CoAuIn$_3$ (P3m1, trigonal), at 9 GPa by PBEsol => ρλ along the c-axis 30.16 10⁻¹⁶ Ω m²
ZrSn2S4Se2 (P3m1), +3% uniaxial strain along [11-20] by DD-RSH-CAM => computed electronic band gap 1.46 eV
Rh$_5$Ni (P4/mmm, tetragonal), [001] axis strained uniaxially by -1% by HSE06 (remark: without LO-TO splitting) => ω$_{max}$(Γ) 281 1/cm
TaRu$_3$ (Pm$\bar{3}$m, cubic) by r2SCAN+rVV10 => DOS within ~0.4 eV of E$_F$ 1.069 states/eV per atom
AgIn$_2$NiBiSb (C2, monoclinic), at 4 GPa by PBEsol => volume per atom 20.4 A^3/atom
HfZrZnIn (I4/mmm) by HSE06 => volume per atom 20.0 A^3/atom
PtCuAgSb (F$\bar{4}$3m, cubic) by LDA => computed electronic band gap 0.00 eV
ordered Cd$_{0.4}$Hg$_{0.4}$Zn$_{0.2}$Se (Cm, monoclinic), (001) plane strained biaxially by -0.75% by PET-OMAD-S (machine-learned potential) => lowest zone-centre optic mode frequency (negative when imaginary) 20.29 1/cm
ScTiN (P$\bar{6}$m2, hexagonal), in the ScZrN lattice by r2SCAN (remark: doubtful: the average over energy may be far from the value at the Fermi level itself, and can even change the other way) => DOS within ~0.2 eV of E$_F$ 0.554 states/eV per atom
NbReSe$_2$Te$_2$ (P3m1, trigonal) by optB88-vdW+SOC => DOS within ~0.2 eV of E$_F$ 0.846 states/eV per atom, largest local magnetic moment (spin contribution) 0.003 μB
MgAl$_2$Se$_4$ (R$\bar{3}$m, rhombohedral) by rev-vdW-DF2 => volume per atom 24.2 A^3/atom
ordered Sr$_{0.5}$Ca$_{0.5}$ZrN$_2$ (P4mm, tetragonal) by HSE06 => computed electronic band gap 2.44 eV